r2SCAN+rVV10 run on amorphous HfO2 surface with a starting OH density of 6.7 nm⁻², of which 6.7 nm⁻² has been replaced by fluorine, 1.20 nm² surface cell (remark: a rebuilt layer, which a real surface needn't reach; from a provisional projection; one patch of a glass that a learned potential made) finished: initial-state average ICOHP of the back bonds to O left unbroken, for surface Hf that gains 1 added F neighbours = -4.37 eV, mean ICOHP of the intact Hf–O back bonds after modification, for surface Hf bonded to 1 added F = -4.51 eV